Formula & Symmetry & Case & Theory & Remark & Result \\
\hline
InGaZnO$_{4}$ (amorphous, low density, 4.75 g/cm³) & - & Zn atom (bonded to 4 O; 3.91 Å from the defect) at an O vacancy holding one H (charge -1; as H on metal; the missing O was bonded to 1 In, 1 Ga and 1 Zn; nearest metals Zn at 1.6 Å, Ga at 2.0 Å, In at 2.5 Å, Ga at 3.2 Å and Zn at 3.7 Å) & LAK on r2SCAN geometries & such values missed their lab check; a learned potential made the glass; metals trap two of the electrons, and in HSE06 such forms are almost never as stable as charge +1 & quadrupole coupling C_Q of ⁶⁷Zn 21.4 MHz \\
gaseous Ni(PMe3) & - & name: (trimethylphosphine)nickel & CCSD(T)//ωB97X-D3(BJ) & not checked against measurements & anion vertical detachment energy (the anion is in loosely held pieces) 1.40 eV \\
As substituting for Si at the Σ19 (331)[1-10] symmetric tilt grain boundary in diamond-cubic Si & - & most stable site, charge 0, one solute atom per 0.97 nm² & r2SCAN meta-GGA & a carrier is delocalized, so it depends on the cell's size & shortest As-Si distance from the solute 2.35 Å; Bader charge of the As solute -1.30 e; Voronoi volume of the As solute 20.2 Å³ \\
2H-WSe$_{2}$ (P63/mmc) substitutionally doped with niobium to 3.2×10²⁰ cm⁻³ (2% of the tungsten sites) & - & neutral dopants periodically arranged in the layered bulk, cell fixed to the undoped r2SCAN+rVV10 one, spin-orbit interaction omitted & r2SCAN on r2SCAN+rVV10 geometries & the same calculation in HSE06 missed its lab check & optical effective mass (undoped host with as many holes in rigid bands) 0.855 m_e; unscreened plasma energy (undoped host with as many holes in rigid bands) 0.721 eV \\
dried amorphous SiO2, with strained, exposed Si and 1.4 free OH per nm² & - & reaction Si3H8 → SiH(SiH3)2* + H* (opening one of the surface's Si-O bonds), 1.45 nm² cell, gas at 10 Pa & transition-state theory on ωB97M-V//r2SCAN+rVV10 & r2SCAN+rVV10 missed its lab check on sticking probabilities; one patch of a glass that a learned potential made; the product can fall back, so it assumes a further step that takes 1 s; the slab has a lower form & log10 of the net rate per site in s⁻¹, ignoring competing reactions (150 °C) -1.2; log10 of the net rate per site in s⁻¹, ignoring competing reactions (250 °C) -1.2; log10 of the net rate per site in s⁻¹, ignoring competing reactions (350 °C) -1.3; log10 of the net rate per site in s⁻¹, ignoring competing reactions (450 °C) -1.9 \\
clean ruthenium (0001) surface & - & reaction Mo(MeCp)(CO)2(NO) → Mo(MeCp)(CO)2* + NO* (Mo(MeCp)(CO)2(NO) = dicarbonyl(methylcyclopentadienyl)(nitrosyl)molybdenum), 1.01 nm² supercell, gas pressure 10 Pa & transition-state theory on rev-vdW-DF2//r2SCAN+rVV10 & this method missed its lab check on sticking probabilities; the product can fall back, so it assumes a further step that takes 1 s; with estimated vibrations & log10 of the net rate per site in s⁻¹, ignoring competing reactions (150 °C) -3.3; log10 of the net rate per site in s⁻¹, ignoring competing reactions (250 °C) -2.3; log10 of the net rate per site in s⁻¹, ignoring competing reactions (350 °C) -1.7; log10 of the net rate per site in s⁻¹, ignoring competing reactions (450 °C) -1.2 \\
clean molybdenum (110) surface & - & tetrakis(dimethylamido)molybdenum adsorbed on a full inhibitor layer of acetic acid (bound by AcOH → C2H3O* + O* + ½ H2; 3.9 per nm²), less one molecule per cell,, in-plane cell area 1.54 nm² & rev-vdW-DF2//r2SCAN+rVV10 & not checked against measurements; its electronic state is in doubt; the adsorbed precursor is ionized, so this holds only at about one per cell & molecular adsorption energy (negative if bound) -1.44 eV \\
the reaction Mo(PF3)6(g) + 2 SiH3CH3(g) → MoSi2(s) + 6 PF3(g) + 2 H2(g) + 2 CH4(g) & - & - & RPBE//rev-vdW-DF2 & this method missed its lab check, putting depositions too far uphill & electronic reaction energy -0.20 eV; reaction free energy with each gas at 1 bar (200 °C) -5.39 eV; reaction free energy with each gas at 1 bar (300 °C) -6.39 eV; reaction free energy with each gas at 1 bar (400 °C) -7.37 eV \\
(0001) face of beta-Si$_{3}$N$_{4}$ carrying 6.0 NH$_{2}$ and 6.0 NH groups per square nanometer & - & etch step (*N)2(*NH)Ge(NH2) + HF(g) + H2O(g) → (*N)2(*NH)GeF + H2O(g) + NH3(g) (HF replacing NH2, with H2O as the proton's relay; Ge in place of the reacting Si atom), A$_{cell}$ = 1.50 nm² & HSE06-D3(BJ)//r2SCAN+rVV10 & r2SCAN+rVV10 missed its lab check on barriers & activation barrier (from the adsorbed state) 0.86 eV; transition-state energy (relative to the separated reactants) -0.43 eV; reverse barrier (from the adsorbed products) 0.82 eV; overall barrier (largest rise from any state to a later one, desorption included) 0.86 eV \\
gaseous Ir(Me-amd) & - & name: (N,N'-dimethylacetamidinato)iridium & ωB97M-V without VV10//ωB97X-D3(BJ) & not checked against measurements & mean static electronic polarizability 17.6 Å³ \\
baddeleyite-type HfO$_{2}$ & - & Ti in an interstitial position (Ti$_\text{i}$), total spin moment of 1 μB in the +1 charge state and 0 μB in the 0 charge state & HSE06 hybrid DFT & the spin is unsure & mass-weighted displacement ΔQ between the charge states (+1/0) 2.71 amu^½ Å; largest displacement of an atom between the charge states (+1/0) 0.17 Å \\
gas-phase dissociative ionization e⁻ + ZnEt(OiPr) → ZnEt⁺ + OiPr + 2 e⁻ & - & - & B2GP-PLYP-D3(BJ)//ωB97X-D3(BJ) & not checked against measurements & thermochemical threshold energy at 0 K 10.74 eV \\
the reaction CH2* + O* → CH* + OH* on Ir(111) & - & - & harmonic transition-state theory on r2SCAN+rVV10//rev-vdW-DF2 & the same calculation in rev-vdW-DF2 missed its lab check on barriers & log10 of the forward rate constant in s⁻¹ (200 °C, per site at unit coverages) -0.8; log10 of the forward rate constant in s⁻¹ (300 °C, per site at unit coverages) 1.6; log10 of the forward rate constant in s⁻¹ (400 °C, per site at unit coverages) 3.4; log10 of the backward rate constant in s⁻¹ (300 °C, per site at unit coverages) -3.1 \\
gas-phase dissociation SeMe(vinyl)⁻ (in loosely held pieces) → SeMe + C2H3⁻ & - & - & ωB97M-V//ωB97X-D3(BJ) & not checked against measurements; the ion is at best metastable & dissociation energy at 0 K 1.93 eV \\
Al & Fm$\bar{3}$m & O in an interstitial position (O$_\text{i}$), most stable position, O coordination: 4 Al & r2SCAN meta-GGA & - & Bader charge of O -1.85 e; Bader volume of O 12.4 Å³ \\
Cl$_{2}$ on clean Cu(111) & - & coverage 1.14 per nm², reacted: split into 2 × Cl (on Cu), 1 Cl-Cl bond opened & vdW-DF2 & - & shortest bond from adsorbate Cl to surface Cu 2.47 Å \\
initially bare Si0.5Ge0.5(100), with buckled dimers (p(2×2)), after adsorbing 4.9 F per nm² & - & reaction HF(g) → F(surface) + 1/2 H2(g), 1.23 nm² slab cell & r2SCAN+rVV10 & this method missed its lab check on metals; a rebuilt layer, which a real surface needn't reach; one random arrangement of the alloy & mean reaction energy (from zero up to this coverage) -1.68 eV \\
reaction Rh(C2H4)2Cp(g) + 9 HCOOH(g) → Rh(s) + 18 CO(g) + 31/2 H2(g) & - & - & ωB97M(2) with measured sublimation enthalpies & the same calculation in ωB97M-V missed its lab check & reaction enthalpy at 298 K 12.88 eV \\
HfAl & Cmcm & single Al self-diffusion hop by the vacancy mechanism, 4.27 Å hop along (0, 0, 1) in fractional coordinates & PBEsol + a wind-force scattering model & the same calculation in r2SCAN missed its lab check; another atom leaves its site on the way; its sign is often wrong in transition metals & electron-wind coefficient K, the wind's effective charge times the resistivity (negative if pushed along the electron flow) (current along the jump) -61 μΩ cm \\
α-Al$_{2}$O$_{3}$ & R$\bar{3}$c & interstitial O (O$_\text{i}$), charge +1, spin 1/2, about C1 symmetry, nucleus: Al with 6 O at 1.75 to 1.94 Å, 1.76 Å from the atom with the most spin & HSE06 hybrid DFT & the isotropic part lacks core polarization & isotropic ²⁷Al hyperfine coupling a -22.5 MHz; axial ²⁷Al hyperfine coupling b (A∥ = a + 2b) 1.39 MHz \\
gas-phase ion-pair formation e⁻ + GeH3(NHtBu) → GeH2(NHtBu)⁺ + H⁻ + e⁻ & - & - & r2SCAN-D4//ωB97X-D3(BJ) & not checked against measurements & thermochemical threshold energy at 0 K 9.02 eV \\
AlN(10$\bar{1}$0) with NH$_{2}$ on every surface Al and H on every surface N, one per atom & - & reaction N-AlMe2* + NH3 → N-AlMe(NH2)* + CH4 (co-reactant's ligand exchange; following N-H* + AlMe3 → N-AlMe2* + CH4; the grafted Al is bonded to one N and one NH2 of the surface), in-plane supercell area 0.93 nm² & transition-state theory on HSE06-D3(BJ)//r2SCAN+rVV10 & r2SCAN+rVV10 missed its lab check on barriers; a higher saddle may lie on the way & log10 of the rate of crossing the barrier in s⁻¹ (from the gas at 1 Torr, per free site, 100 °C) -14.3; log10 of the rate of crossing the barrier in s⁻¹ (from the gas at 1 Torr, per free site, 200 °C) -10.6; log10 of the rate of crossing the barrier in s⁻¹ (from the gas at 1 Torr, per free site, 300 °C) -8.2; log10 of the rate of crossing the barrier in s⁻¹ (from the gas at 1 Torr, per free site, 400 °C) -6.5; log10 of the rate constant of crossing the barrier in s⁻¹ (from the adsorbed state, 100 °C) -8.8; log10 of the rate constant of crossing the barrier in s⁻¹ (from the adsorbed state, 200 °C) -4.2 \\